Computed values

[r²SCAN shifted to the HSE06 gap] Th₂Ta₂O₉ (C222₁, No. 20): refractive index at 589 nm (along a) = 2.19, refractive index at 589 nm (along b) = 2.18, refractive index at 589 nm (along c) = 2.23
[r²SCAN+rVV10 shifted to the HSE06 gap] C28H28N2Ni2O14 (P-1): refractive index at 589 nm (at 40° from c) = 1.54, refractive index at 589 nm (at 25° from a) = 1.88, refractive index at 589 nm (at 32° from b) = 1.98
[r²SCAN+rVV10 shifted to the HSE06 gap] K₄ScPu₃Te₈ (R3̄m, No. 166): refractive index at 589 nm (across c) = 3.07, refractive index at 589 nm (along c) = 2.47
[r²SCAN+U shifted to the HSE06 gap] MnCr3(PO4)4 (Pm): refractive index at 589 nm (at 32° from a) = 1.86, refractive index at 589 nm (along b) = 1.87, refractive index at 589 nm (at 33° from c) = 1.97
[r²SCAN shifted to the HSE06 gap] Ba₂CaGa₂O₆ (I4/mmm, No. 139): refractive index at 589 nm (across c) = 2.02, refractive index at 589 nm (along c) = 1.96
[r²SCAN+rVV10 shifted to the HSE06 gap] C₃H₁₄AgClN₆OS₃ (P1̄, No. 2): refractive index at 589 nm (at 42° from c) = 1.80, refractive index at 589 nm (at 48° from c) = 1.87, refractive index at 589 nm (at 36° from b) = 1.94
[r²SCAN+U shifted to the HSE06 gap] PaRuV₂O₈ (Cmmm, No. 65): refractive index at 589 nm (along a) = 3.56, refractive index at 589 nm (along b) = 5.32, refractive index at 589 nm (along c) = 3.13
[r²SCAN+rVV10 shifted to the HSE06 gap] C₁₀H₁₄B₂CdCl₄N₂O₄ (P1̄, No. 2): refractive index at 589 nm (at 26° from a) = 1.62, refractive index at 589 nm (at 30° from c) = 1.87, refractive index at 589 nm (at 26° from b) = 1.89
[r²SCAN+rVV10 shifted to the HSE06 gap] C₄H₁₂CuN₁₀O₂ (P2₁/c, No. 14): refractive index at 589 nm (along b) = 1.60, refractive index at 589 nm (at 29° from a) = 1.63, refractive index at 589 nm (at 47° from c) = 1.72
[r²SCAN+U shifted to the HSE06 gap] BeGaVO₄ (Cmcm, No. 63): refractive index at 589 nm (along a) = 1.91, refractive index at 589 nm (along b) = 2.07, refractive index at 589 nm (along c) = 1.98
[r²SCAN+rVV10 shifted to the HSE06 gap] RbCu₂I₃ (Cmcm, No. 63): refractive index at 589 nm (along a) = 2.15, refractive index at 589 nm (along b) = 2.13, refractive index at 589 nm (along c) = 2.09
[r²SCAN+U+rVV10 shifted to the HSE06 gap] K3FeCl5 (I422): refractive index at 589 nm (across c) = 1.67, refractive index at 589 nm (along c) = 1.68
[r²SCAN+rVV10 shifted to the HSE06 gap] Na₃PaV₂Te₆ (C2/m, No. 12): refractive index at 589 nm (perpendicular to the ab plane) = 2.83, refractive index at 589 nm (along a) = 3.65, refractive index at 589 nm (along b) = 3.66
[r²SCAN+rVV10 shifted to the HSE06 gap] RaBrCl (Pnma, No. 62): refractive index at 589 nm (along a) = 1.85, refractive index at 589 nm (along b) = 1.86, refractive index at 589 nm (along c) = 1.86
[r²SCAN shifted to the HSE06 gap] La2NpO6 (C2/m): refractive index at 589 nm (along b) = 2.25, refractive index at 589 nm (along c) = 2.28, refractive index at 589 nm (along a) = 2.71
[r²SCAN+rVV10 shifted to the HSE06 gap] Ac₄N₂Te₂Se (C2/m, No. 12): refractive index at 589 nm (along c) = 2.86, refractive index at 589 nm (perpendicular to the bc plane) = 2.94, refractive index at 589 nm (along b) = 3.12
[r²SCAN shifted to the HSE06 gap] ScBe₃As₃ (R3̄, No. 148): refractive index at 589 nm (across c) = 4.35, refractive index at 589 nm (along c) = 4.85
[r²SCAN shifted to the HSE06 gap] AgSnSbS4 (Imma): refractive index at 589 nm (along a) = 3.06, refractive index at 589 nm (along b) = 3.33, refractive index at 589 nm (along c) = 3.05
[r²SCAN+U shifted to the HSE06 gap] MnAs₂O₄ (P4₂/mbc, No. 135): refractive index at 589 nm (across c) = 1.94, refractive index at 589 nm (along c) = 2.04
[r²SCAN shifted to the HSE06 gap] Cs₃GdV₂O₈ (P3̄m1, No. 164): refractive index at 589 nm (across c) = 1.89, refractive index at 589 nm (along c) = 1.91
[r²SCAN shifted to the HSE06 gap] NaLiNpS₃ (P2₁/m, No. 11): refractive index at 589 nm (at 30° from a) = 2.27, refractive index at 589 nm (at 33° from c) = 2.50, refractive index at 589 nm (along b) = 2.55
[r²SCAN shifted to the HSE06 gap with spin–orbit coupling] CsCaBiCl₆ (P312, No. 149): refractive index at 589 nm (across c) = 1.82, refractive index at 589 nm (along c) = 1.81
[r²SCAN+rVV10 shifted to the HSE06 gap] Cs₃HIBr (P2₁/m, No. 11): refractive index at 589 nm (at 5° from c) = 1.73, refractive index at 589 nm (along b) = 1.74, refractive index at 589 nm (nearly perpendicular to the bc plane) = 1.75
[r²SCAN shifted to the HSE06 gap] Li₃TeS₃Br (R3m, No. 160): refractive index at 589 nm (across c) = 2.27, refractive index at 589 nm (along c) = 2.07
[r²SCAN shifted to the HSE06 gap] CsYZnO₃ (Cmcm, No. 63): refractive index at 589 nm (along a) = 1.88, refractive index at 589 nm (along b) = 1.80, refractive index at 589 nm (along c) = 1.87
[r²SCAN+rVV10 shifted to the HSE06 gap] CaPtCl6 (C2/c): refractive index at 589 nm (along b) = 2.15, refractive index at 589 nm (at 38° from c) = 2.17, refractive index at 589 nm (at 38° from a) = 2.23
[r²SCAN shifted to the HSE06 gap] Ba₂AgCuSe₂F₂ (P4̄m2, No. 115): refractive index at 589 nm (across c) = 2.49, refractive index at 589 nm (along c) = 2.33
[r²SCAN shifted to the HSE06 gap] Na₂Li₂CeO₄ (C2/m, No. 12): refractive index at 589 nm (at 19° from a) = 1.72, refractive index at 589 nm (along b) = 1.81, refractive index at 589 nm (at 57° from c) = 1.86
[r²SCAN shifted to the HSE06 gap] strontium dioxide (I4/mmm, No. 139): refractive index at 589 nm (across c) = 1.71, refractive index at 589 nm (along c) = 1.88
[r²SCAN+rVV10 shifted to the HSE06 gap] Na₂Pd(OH)₆ (P3̄, No. 147): refractive index at 589 nm (across c) = 1.88, refractive index at 589 nm (along c) = 1.93
[r²SCAN+rVV10 shifted to the HSE06 gap] Rb₂Cd₂SeS₂ (C2/m, No. 12): refractive index at 589 nm (at 25° from c) = 2.16, refractive index at 589 nm (along b) = 2.25, refractive index at 589 nm (at 60° from a) = 2.43
[r²SCAN shifted to the HSE06 gap] AgCuCdSiSe₄ (I4̄, No. 82): refractive index at 589 nm (across c) = 2.88, refractive index at 589 nm (along c) = 2.99